Crystal & Space group & Functional & Volume per atom [A^3/atom] \\
\hline
ordered Mg$_{0.75}$Zn$_{0.25}$Au & P4/mmm, No. 123 & r²SCAN & 17 \\
GaCu$_{3}$Lu$_{2}$O$_{6}$ & P6$_{3}$/mcm, No. 193 & r2SCAN+U & 13 \\
ScGeAsO6 & P312 & r²SCAN & 10 \\
CdSiP$_{2}$ (cadmium silicon diphosphide) & Pna2$_{1}$, No. 33 & HSEsol & 21 \\